DFT results

C2H6N10O2 [P-1] (at 1.5 GPa) was studied in DFT (LDA) (remark: doubtful), where its electron effective mass equals 3.54 m0. Within TASK, post-perovskite MgGeO3 [Cmcm] (-1% biaxial strain in the (001) plane) is found to have an electron effective mass of 0.37 m0. Within rSCAN, RbPbP [#186] is found to have an electron effective mass of 0.19 m0. Within LDA+SOC, WS2 [#187] (under an applied pressure of 3 GPa) is found to have an electron effective mass of 0.49 m0.